Simulation summary

Within one-shot HSE06 on r²SCAN+rVV10 orbitals and geometries, a free-standing (001) film of 8 cation layers cut from polar orthorhombic (Pca21) ZrO2 (polar axis c, bare, faces named by its polarization as cut) (remark: not checked against measurements; the film left that phase as it relaxed, and what it became depends on the search) is found to have an excess energy per surface area (mean of both faces, relative to the crystal) of 1.334 J/m² and an energy relative to the bulk monoclinic (P21/c) phase of 340.2 meV per cation.
a polar o-phase (Pca21) HfO2 (001) film with 8 layers of metal ions and vacuum on both sides (polar axis ∥ c, 2 (O → 2 F)/26 Å² on each face, +/− faces defined by as-cut P) was studied in r²SCAN on r²SCAN+rVV10 geometries (remark: not checked against measurements; the film left that phase as it relaxed, and what it became depends on the search), where its excess energy per surface area (mean of both faces, relative to the crystal and free HF and H2O at 0 K) equals -1.635 J/m², its energy relative to the bulk monoclinic (P21/c) phase and free HF and H2O at 0 K equals -272.4 meV per cation and its vacuum level at the polarization's positive face minus that at its negative face equals 0.00 eV.
a free-standing (001) film of 8 cation layers cut from tetragonal (P42/nmc) Hf0.5Zr0.5O2 (indexed on a 3.6 × 3.6 × 5.2 Å cell, Hf and Zr in alternate planes, in-plane lattice relaxed, with areas as cut, bare) was studied in PBEsol on r²SCAN+rVV10 geometries (remark: not checked against measurements; the film left that phase as it relaxed, and what it became depends on the search), where its excess energy per surface area (mean of both faces, relative to the crystal) equals 0.904 J/m², its energy relative to the bulk monoclinic (P21/c) phase equals 287.4 meV per cation and its magnitude of the difference between its faces' vacuum levels equals 0.01 eV.